Simulation summary

compound & functional & remark & result \\
\hline
a single Rh adatom at an A step (with a square microfacet), with Cu in every second site of its edge, of Rh(111) & r2SCAN+rVV10 & this method missed its lab check on barriers; the slab's magnetism may be an artefact; the added element's arrangement is assumed & terrace hopping barrier, upper terrace 0.227 eV; diffusion barrier for hopping along the lower step edge 0.784 eV; Ehrlich–Schwöbel barrier via hopping (saddle-point energy at the step minus that on the terrace) 0.773 eV; Ehrlich–Schwöbel barrier via atomic exchange (saddle-point energy at the step minus that on the terrace) 0.206 eV \\
isolated Ru adatom at the B-type step (triangular microfacet) on Cu(111) & PBEsol & the same calculation in r2SCAN+rVV10 missed its lab check on barriers; the adatom is metastable, as it's lower once it enters or rearranges the surface & terrace hopping barrier, upper terrace 0.050 eV; diffusion barrier for hopping along the lower step edge 0.455 eV; interlayer hopping barrier E$_a$, upper step edge → lower terrace 0.917 eV; Ehrlich–Schwöbel barrier via hopping (saddle-point energy at the step minus that on the terrace) 0.867 eV; E$_{ex}$ for descent of the step (from the upper edge) 0.024 eV; Ehrlich–Schwöbel barrier via atomic exchange (saddle-point energy at the step minus that on the terrace) -0.026 eV \\
single Mo adatom at a close-packed step on Mo(110) with In in every other edge site & r2SCAN+rVV10 & this method missed its lab check on barriers; the adatom is metastable, as it's lower once it enters or rearranges the surface; the slab's magnetism may be an artefact; the added element's arrangement is assumed & terrace hopping barrier, upper terrace 0.578 eV; diffusion barrier for hopping along the lower step edge 0.845 eV; interlayer hopping barrier E$_a$, upper step edge → lower terrace 2.014 eV; Ehrlich–Schwöbel barrier via hopping (saddle-point energy at the step minus that on the terrace) 1.911 eV; E$_{ex}$ for descent of the step (from the upper edge) 0.657 eV; Ehrlich–Schwöbel barrier via atomic exchange (saddle-point energy at the step minus that on the terrace) 0.553 eV \\
a single Ir adatom at a B step (with a triangular microfacet), with Ta in every second site of its edge, of Ir(111) & PBEsol & the same calculation in r2SCAN+rVV10 missed its lab check on barriers; the added element's arrangement is assumed & terrace hopping barrier, upper terrace 0.468 eV; diffusion barrier for hopping along the lower step edge 1.136 eV; interlayer hopping barrier E$_a$, upper step edge → lower terrace 0.487 eV; Ehrlich–Schwöbel barrier via hopping (saddle-point energy at the step minus that on the terrace) -0.602 eV; E$_{ex}$ for descent of the step (from the upper edge) 0.408 eV; Ehrlich–Schwöbel barrier via atomic exchange (saddle-point energy at the step minus that on the terrace) -0.682 eV \\